Simulation summary

Crystal, System, Functional, Remark, Reaction energy of the ligand's uptake [eV]
GaF₃(011̄2) at its fivefold site, "reaction Ga* + F* + H2O(g) → Ga(OH)* + HF(g) at a top Ga atom (originally bonded to 5 F), 2.01 nm² cell", HSE06-D3(BJ)//r2SCAN+rVV10, not checked against measurements, -0.33
ScF3(100) at its fivefold site, "reaction Sc* + F* + CF3COOH(g) → Sc(CF3COO)* + HF(g) at a top Sc atom (originally bonded to 5 F), 1.62 nm² cell", r2SCAN+rVV10, not checked against measurements; includes a rearrangement of the surface, -0.75
α-AlF₃(011̄2) at its sixfold-coordinated site, "reaction Al* + F* + Htfac(g) → Al(tfac)* + HF(g) (tfac = trifluoroacetylacetonate) at a top Al atom (originally bonded to 6 F), 1.92 nm² cell", rev-vdW-DF2//r2SCAN+rVV10, not checked against measurements, -1.11
Cl-terminated m-HfO₂(1̄11) (9.2 Cl nm⁻²), "reaction Hf(acnac)2* + Cl* + Hacnac(g) → Hf(acnac)3* + HCl(g) (acnac = 4-iminopent-2-en-2-olate) at a top Hf atom (originally bonded to 4 O and 3 Cl), 1.31 nm² cell", rev-vdW-DF2//r2SCAN+rVV10, not checked against measurements; includes the strain of a crowded layer; may include a rearrangement of the surface, 0.37